{"compound": "a free-standing (101) film of 6 cation layers cut from tetragonal (P42/nmc) ZrO2", "system": "indexed on a 3.6 × 3.6 × 5.2 Å cell, bare, doped with 2 Al for Zr and 1 O vacancy per 45 Å² cell, dopants in the outermost cation layer", "method": "one-shot HSE06 on r2SCAN+rVV10 orbitals and geometries", "remark": "not checked against measurements", "E_sol (α-Al2O3 and m-ZrO2 references) [eV per Al]": 0.479}
{"compound": "slab model of the monoclinic HfO2 (-111) surface (P21/c, free-standing, 6 cation layers)", "system": "bare, doped with 1 Al for Hf and 1 interstitial H per 44 Å² cell, dopants in the outermost cation layer", "method": "r2SCAN+rVV10", "remark": "not checked against measurements", "solution energy (corundum and H2O consumed, monoclinic HfO2 formed) [eV per Al]": -0.209, "change in the vacuum level difference across the slab relative to the undoped slab (surface closer to the dopants minus surface farther away) [eV]": -0.30}